Simulation summary

LAK ΔSCF on r²SCAN geometries gives a Zn atom (neighbours O at 1.93, 2.10 and 2.13 Å; H at 1.62 Å; nearest metal Zn at 2.87 Å; 1.62 Å from the defect) at an O vacancy holding two H (charge +2; as one H on metal and a hydroxyl; the missing O was bonded to 3 Zn; nearest metals Zn at 1.8 Å, Zn at 2.2 Å, Zn at 2.5 Å, Zn at 3.2 Å and In at 3.7 Å) in melt-quenched amorphous InGaZnO₄ (quench rate 270 K/ps) (remark: not checked against measurements; a learned potential made the glass; without the cell's charged background, about 0.2 eV higher per unit of positive charge) a zinc 2p core-level binding energy minus its mean value in the film without defects of 0.82 eV.